First-principles data

With PBEsol on r2SCAN geometries, we obtain for Pd migration by the vacancy mechanism in Ti2AlN (P63/mmc) (on Al's site, paired with a vacancy of Al) (remark: the same calculation in r2SCAN missed its lab check) an E_a for diffusion at constant c_v of 0.87 eV.
Calculations on a Sn atom (bonded to 4 N, and to N of the surface) of intact adsorbed Sn(NMe2)4 on adsorbate-free β-Si₃N₄(0001) (surface coverage 0.67 nm⁻²) with r2SCAN ΔSCF on r2SCAN+rVV10 geometries (remark: not checked against measurements; the surface is metastable, as it has a lower form; less sure, as electrons probably drifted into a level that the hole pulls down) yield a Sn 3d5/2 core-level shift vs. Sn bonded to 4 N in gas-phase tetrakis(dimethylamido)tin of 1.22 eV and a final-state (screening) part of the Sn 3d5/2 shift (relative to Sn bonded to 4 N in gaseous Sn(NMe2)4) of -1.21 eV.
Calculations on an O atom (bonded to 3 In; to 4 In without the defect; 2.75 Å from the defect) at an O vacancy (charge +2; the missing O was bonded to 4 In; nearest metals In at 2.2 Å, In at 2.4 Å, In at 2.7 Å, In at 2.7 Å and In at 3.3 Å) in a-InGaO (In:Ga = 3:1) with HSE06 on r2SCAN geometries (remark: such values missed their lab check; a learned potential made the glass; includes a lasting rearrangement of the glass) yield a ¹⁷O quadrupolar coupling constant C_Q of 4.33 MHz.
With HISS, we obtain for F_O in low-density a-InGaZnO₄ (5.24 g/cm³) (at the oxygen site bound to gallium at 1.86 and 1.90 Å and to zinc at 2.03 and 2.27 Å prior to defect formation) (remark: a learned potential made the glass; not checked against measurements; one site in one model; includes a lasting rearrangement of the glass) a Fermi level, counted upwards from the conduction band minimum, at which the ion takes two electrons and parts into a neutral O vacancy and a distant ion (charge +1) of 0.34 eV.
Calculations on CsCl-structure RhAl(110) / 7-plane N-terminated rock-salt TaN(111) / CsCl-structure RhAl(110) (bottom-up layer order, 8:12:8 surface meshes in the common cell, largest strain 2.9%, in-plane misorientation of close-packed rows 7° between layers 1 and 2 and 7° between layers 2 and 3) with PBEsol (remark: the same calculation in r2SCAN missed its lab check; an idealized interface; a layer is distorted or partly rebuilt; this functional has a lower form; counted to the lower form of the bare face) yield a work of adhesion between the lower RhAl and the TaN of 1.17 J/m2 and a work of adhesion between TaN and upper RhAl of 1.16 J/m2.
Calculations on wurtzite-type ZnO with sodium substituted on 25% and indium on 25% of the cation sites (zero external stress, random alloy modelled by one Zn₂₄Na₁₂In₁₂O₄₈ SQS) with HSE06 (remark: not checked against measurements) yield an ε_11^S (static, ⊥ c) of 9.43 and an ε_zz (static, z ∥ c) at constant strain of 11.11.
With HSE06 at r2SCAN's lattice, we obtain for the Mg_In–O_P pair in indium monophosphide (charge 0, C3v symmetry, local vibrational mode: the 3rd highest of 4, shared by the defect's Mg and O, in a phonon gap) (remark: its lab check passed, but had no case like this) a vibrational wavenumber in the harmonic approximation using a cell with 64 sites and a single k point of 214 cm⁻¹.
Calculations on the Y_Zr–Y_Zr pair in zircon (ZrSiO₄) (charge -1, spin 1/2, about Cs symmetry, nucleus: Y with 8 O at 2.22 to 2.47 Å, part of the defect, 2.47 Å from the atom with the most spin) with HSE06 (remark: the isotropic part lacks core polarization) yield a ⁸⁹Y isotropic hyperfine coupling constant of 2.92 MHz and an Y-89 axial HFCC b (A∥ = a_iso + 2b) of 0.06 MHz.